Crystal & Space group & Method & Result & expt. \\
\hline
Ra4PtSe3 & Pm-3m & r2SCAN+rVV10 & crystallographic density Dx 7.28 g/cc; energy relative to the most stable decomposition products 49 meV/atom; cohesive energy (E_coh) 4.44 eV atom⁻¹ & - \\
Ag₃K₃Sb₂ & R3̄m & DFT-r2SCAN & crystallographic density Dx 4.57 g/cc; energy relative to the most stable decomposition products -30 meV/atom; cohesive energy (E_coh) 2.46 eV atom⁻¹ & - \\
Ca₃Sb & P6₃/m & DFT-r2SCAN & crystallographic density Dx 2.83 g/cc; energy relative to the most stable decomposition products 157 meV/atom; DOS at EF 0.46 per eV per atom & - \\
ZnCa₂N₂ & I4/mmm & DFT-r2SCAN & crystallographic density Dx 3.61 g/cc; energy relative to the most stable decomposition products -120 meV/atom; cohesive energy (E_coh) 3.91 eV atom⁻¹ & - \\
EuBa₂S₆ & C2 & DFT-r2SCAN & crystallographic density Dx 4.40 g/cc; energy relative to the most stable decomposition products 89 meV/atom; cohesive energy (E_coh) 4.27 eV atom⁻¹ & - \\
Sc2ZrReC4 & Immm & r2SCAN+rVV10 & crystallographic density Dx 7.34 g/cc; energy relative to the most stable decomposition products 162 meV/atom; cohesive energy (E_coh) 7.20 eV atom⁻¹; DOS at EF 0.29 per eV per atom & - \\
Lu₃Rb₅F₁₄ & P4/mnc & DFT-r2SCAN & crystallographic density Dx 4.75 g/cc; energy relative to the most stable decomposition products 34 meV/atom; cohesive energy (E_coh) 5.06 eV atom⁻¹ & - \\
Bi₂Ag₃Sr & P3̄m1 & DFT-r2SCAN & crystallographic density Dx 8.74 g/cc; energy relative to the most stable decomposition products 107 meV/atom; cohesive energy (E_coh) 2.75 eV atom⁻¹; DOS at EF 0.51 per eV per atom & - \\
Be₂IrB₂ & P4/nmm & DFT-r2SCAN & crystallographic density Dx 8.69 g/cc; energy relative to the most stable decomposition products 579 meV/atom; cohesive energy (E_coh) 5.22 eV atom⁻¹; DOS at EF 0.33 per eV per atom & - \\
Zn₃Ni₂Ca & P6/mmm & DFT-r2SCAN & crystallographic density Dx 6.36 g/cc; energy relative to the most stable decomposition products -37 meV/atom; cohesive energy (E_coh) 2.94 eV atom⁻¹; DOS at EF 0.50 per eV per atom & - \\
Ge2SiO6 & C2 & DFT-r2SCAN & crystallographic density Dx 3.76 g/cc; energy relative to the most stable decomposition products 48 meV/atom; cohesive energy (E_coh) 5.45 eV atom⁻¹ & - \\
lanthanum sulfide chloride & P4/nmm & r2SCAN+D4 & crystallographic density Dx 4.21 g/cc; energy relative to the most stable decomposition products 23 meV/atom & LaSCl (orthorhombic, α-CeSI type, Pbca): density = 4.16 g/cm³ (X-ray density, X-ray powder diffraction) \\
Ba₄Si₂₃ & Pm3̄n & DFT-r2SCAN & crystallographic density Dx 3.58 g/cc; energy relative to the most stable decomposition products 71 meV/atom; cohesive energy (E_coh) 4.41 eV atom⁻¹; DOS at EF 0.58 per eV per atom & - \\
fluorite-type barium chloride & - & DFT-r2SCAN & crystallographic density Dx 3.50 g/cc; energy relative to the most stable decomposition products -2880 meV/atom; cohesive energy (E_coh) 4.50 eV atom⁻¹ & BaCl2 (Pnma): density = 3.9 g/cm³ (given as relative density), cohesive energy = 1282 kJ/mol (298 K, enthalpy of atomisation at 298.15 K) \\
Be₃Cu₂Zr & R3m & DFT-r2SCAN & crystallographic density Dx 5.79 g/cc; energy relative to the most stable decomposition products 189 meV/atom; cohesive energy (E_coh) 4.21 eV atom⁻¹; DOS at EF 0.50 per eV per atom & - \\
SnAlCa & P3m1 & DFT-r2SCAN & crystallographic density Dx 3.86 g/cc; energy relative to the most stable decomposition products 86 meV/atom; cohesive energy (E_coh) 3.39 eV atom⁻¹; DOS at EF 0.32 per eV per atom & - \\
Ga₂Hg₃Mg₅ & P4/mmm & DFT-r2SCAN & crystallographic density Dx 7.23 g/cc; energy relative to the most stable decomposition products 25 meV/atom; cohesive energy (E_coh) 1.74 eV atom⁻¹; DOS at EF 0.33 per eV per atom & - \\
Ga₂IBr & P1̄ & r2SCAN+D4 & crystallographic density Dx 4.38 g/cc & - \\
MgAg₂Se₂ & P3̄m1 & DFT-r2SCAN & crystallographic density Dx 6.27 g/cc; energy relative to the most stable decomposition products 60 meV/atom; cohesive energy (E_coh) 3.11 eV atom⁻¹ & - \\
MoRbO₂N & Cm & DFT-r2SCAN & crystallographic density Dx 4.64 g/cc; energy relative to the most stable decomposition products 136 meV/atom; cohesive energy (E_coh) 4.96 eV atom⁻¹ & - \\
Cu₂Ba & I4₁/amd & DFT-r2SCAN & crystallographic density Dx 5.99 g/cc; energy relative to the most stable decomposition products 44 meV/atom; cohesive energy (E_coh) 3.26 eV atom⁻¹; DOS at EF 0.46 per eV per atom & - \\
GeAs₂Te₄ & R3̄m & r2SCAN+D4 & crystallographic density Dx 6.29 g/cc; energy relative to the most stable decomposition products 32 meV/atom & density = 6.26 g/cm³ (trigonal, X-ray density) \\
cadmium monohydride & Fm3̄m & DFT-r2SCAN & crystallographic density Dx 6.92 g/cc; energy relative to the most stable decomposition products 625 meV/atom; cohesive energy (E_coh) 1.08 eV atom⁻¹; DOS at EF 0.40 per eV per atom & - \\
thorium tritelluride & P2₁/m & optB88-vdW & crystallographic density Dx 7.08 g/cc & density = 7.44 g/cm³ (monoclinic, X-ray) \\
NaYTl2 & P4/mmm & DFT-r2SCAN & crystallographic density Dx 8.19 g/cc; cohesive energy (E_coh) 2.69 eV atom⁻¹; DOS at EF 0.451 per eV per atom & - \\
bismuth monotelluride & P3̄m1 & vdW-DF-cx & crystallographic density Dx 8.24 g/cc; energy relative to the most stable decomposition products 7 meV/atom; DOS at EF 0.02 per eV per atom & density = 8.16 g/cm³ (tsumoite, natural mineral, directly measured) \\
ReB2-type osmium diboride & - & DFT-PBEsol & crystallographic density Dx 13.11 g/cc; DOS at EF 0.33 per eV per atom & OsB2 (orthorhombic, Pmmn): density = 12.83 g/cm³ (theoretical density from lattice) \\
IrGe & Pnma & DFT-r2SCAN & crystallographic density Dx 14.08 g/cc; energy relative to the most stable decomposition products -15 meV/atom; cohesive energy (E_coh) 5.84 eV atom⁻¹; DOS at EF 0.51 per eV per atom & - \\
TiO₅C₂ & Imm2 & r2SCAN+rVV10 & crystallographic density Dx 2.50 g/cc; energy relative to the most stable decomposition products 182 meV/atom; cohesive energy (E_coh) 6.19 eV atom⁻¹ & - \\
SnGd₂S₂I₄ & C2/m & r2SCAN+rVV10 & crystallographic density Dx 5.44 g/cc; cohesive energy (E_coh) 4.07 eV atom⁻¹ & - \\
lutetium trihydride & Fm3̄m & DFT-r2SCAN & crystallographic density Dx 9.55 g/cc; energy relative to the most stable decomposition products 116 meV/atom; cohesive energy (E_coh) 3.40 eV atom⁻¹; DOS at EF 0.07 per eV per atom & LuH3 (hexagonal, P-3c1): density = 8.36 g/cm³ \\
CaBe2Ge2 & P-3m1 & DFT-r2SCAN & crystallographic density Dx 3.76 g/cc; energy relative to the most stable decomposition products 241 meV/atom; cohesive energy (E_coh) 3.58 eV atom⁻¹; DOS at EF 0.37 per eV per atom & CaBe2Ge2 (CaBe2Ge2 type, P4/nmm): density = 4.21 g/cm³ (X-ray diffraction) \\